First-principles data

compound; case; theory; remark; result
InGaZnO₄ quenched into the amorphous state at 270 K ps⁻¹; "O atom (bonded to 1 In, 1 Ga and 1 Zn; 3.29 Å from the defect) at an O vacancy holding one H (charge -1; as H on metal; the missing O was bonded to 2 In and 2 Zn; nearest metals Zn at 1.9 Å, In at 2.0 Å, In at 2.5 Å, Zn at 2.8 Å and In at 3.5 Å)"; r2SCAN; "not checked against measurements; a learned potential made the glass; metals trap two of the electrons, and in HSE06 such forms are almost never as stable as charge +1; includes a lasting rearrangement of the glass; without the cell's charged background, about 0.2 eV higher per unit of positive charge; with the core hole its sign may differ"; "initial-state ΔBE(O 1s) vs. the O mean in the defect-free film -0.21 eV; initial-state chemical shift of the O 1s XPS binding energy from the same atom's defect-free value -0.19 eV"
amorphous SiO₂ film surface with an areal OH density of 4.1/nm²; "reaction O-H* + Ru(tmm)(CO)3 → O-Ru(CO)3(tmm·H)* (Ru(tmm)(CO)3 = tricarbonyl(trimethylenemethane)ruthenium) at a full inhibitor layer of (dimethylamino)trimethylsilane (bound by SiMe3(NMe2) + H* → SiC3H9* + C2H7N; 2.8 per nm²), supercell area 1.45 nm², p_gas = 10 Pa"; transition-state theory on HSE06-D3(BJ)//r2SCAN+rVV10; "not checked against measurements; an unconfirmed saddle; one patch of a glass that a learned potential made; the product can fall back, so it assumes a further step that takes 1 s; the slab has a lower form; with estimated vibrations"; "common logarithm of the net per-site reaction rate in s⁻¹ at 150 °C, competition from other reactions ignored -35.7; common logarithm of the net per-site reaction rate in s⁻¹ at 250 °C, competition from other reactions ignored -31.6; common logarithm of the net per-site reaction rate in s⁻¹ at 350 °C, competition from other reactions ignored -28.8"